Simulation summary

Formula & System & Theory & Remark & net areal density of Co atoms added per cycle at 400 °C [atoms/nm²] & net areal density of Si atoms added per cycle at 400 °C [atoms/nm²] \\
\hline
thermal ALD of CoSi$_{2}$ with dicarbonyl(cyclopentadienyl)cobalt(I), SiHCl$_{3}$ and H$_{2}$ dosed in that order onto the (110) face of CoSi$_{2}$ terminated by both cobalt and silicon & doses: 10 Pa for 2 s then 100 Pa for 10 s then 100 Pa for 10 s, with 5 s purges & a mean-field microkinetic model on optB88-vdW//rev-vdW-DF2 (worse than guessing on published processes) & this model missed its lab check; the precursor already loosens a ligand as it lands; the model has no sink for the precursor's carbon, so any that stays limits growth; self-limited growth, off the film's composition, with solid C favoured & 0.60 & 0.00 \\